DFT results

At the PBEsol level, KSbSe2 in R-3m, no. 166 (remark: doubtful) shows an εs of 44.1.
According to PBEsol, GaAl5P3As3 in Pmm2, no. 25 (remark: doubtful) has an εs of 11.6.
According to LDA, Li2CdI4 in P-42m (-1.2% biaxial strain in the (001) plane) has an εs of 6.0.
According to PBEsol, Hf2PbSiO8 in Cmm2 (remark: doubtful) has an εs of 31.3.
At the r2SCAN level, BaSrCaS3 in C2/m, no. 12 shows an εs of 12.1.
At the r2SCAN level, RbKLi2Se2 in P4mm, no. 99 (+1.5% biaxial strain in the (110) plane) shows an εs of 8.4.
According to PBEsol, BaTiP2S8 in P-3, no. 147 (+4.5% biaxial strain in the (0001) plane) (remark: doubtful) has an εs of 33.8.
At the r²SCAN+D3(BJ)-ATM level, Rb2Li2ThO4 in C2/m, no. 12 (+0.75% biaxial strain in the (010) plane) shows an εs of 12.3.
At the PBEsol level, Fr2LuAgBr6 in Fm-3m, no. 225 shows an εs of 10.5.
At the PBEsol level, Cd4ZnSeTe4 in I-4m2, no. 119 (remark: doubtful) shows an εs of 12.0.
According to PBEsol, Ca3N2 in R-3c, no. 167 (remark: doubtful) has an εs of 16.9.
According to PBEsol, CaCdPH in P63mc has an εs of 15.1.